DFT results

Compound; Space group; Case; Functional; Remark; Result
HfSe2; -; two-dimensional crystal, on the lattice of NbSe2; WC; -; N(E) within ~0.2 eV of EF 0.245 states/eV per atom
ScCdInO4; R3m; at 10 GPa; GGA-PBEsol; -; "length of lattice vector a 3.389 Å; unit cell dimension c 27.27 Å; crystallographic density Dx 6.174 g/cm³; ⟨dNN⟩ 2.064 Å; minimum first-shell coordination distance d_min of Cd 2.116 Å; distance from Cd to its farthest first-shell neighbor 2.144 Å"
Ga2TeSe; -; two-dimensional crystal, +1.5% uniaxial strain along a shortest lattice vector; GGA-PBE; -; "strain-induced change in total energy 1.211 meV atom⁻¹; uniaxial stress as force per unit width (positive for tension) 0.831 N/m"
In5P3As2; R3m; at 6 GPa; GGA-PBEsol; -; volume strain εV -7.687 %
SnZrGe2; P-4m2; -; GGA-PBEsol; doubtful; N(E) within ~0.2 eV of EF 0.247 states/eV per atom
Ti2CoCu; P4/mmm; -1% uniaxial strain along [100]; GGA-PBEsol; -; average volume per atom 13 A^3/atom
RbCdGeAs2; P-1; -2.4% uniaxial strain along [100]; GGA-PBE; -; calculated smallest direct gap 0.804 eV
WSn3S7Se; P3m1; -; rev-vdW-DF2; -; "crystallographic density Dx 5.251 g/cm³; ⟨dNN⟩ 2.559 Å; length of lattice vector a 3.601 Å; unit cell dimension c 23.75 Å; average distance from the W site to its 6 nearest neighbors 2.490 Å"
CdZn2Te3; I-4m2; -; r²SCAN+D3(BJ)-ATM; -; lowest Γ-point phonon frequency excluding acoustic modes (imaginary reported as negative) 40.41 cm^-1
InGaAsSb; P3m1; -; B3LYP; -; calculated band gap 0.5 eV
LiInF4; R-3m; -; PBE+D3(BJ); doubtful; direction-averaged hole mass mh (harmonic mean) 4.463 m₀
TaSiC2; Pmm2; -; revPBE; -; "N(E) within ~0.2 eV of EF 0.337 states/eV per atom; average band velocity magnitude at EF 3.920 10⁵ m/s"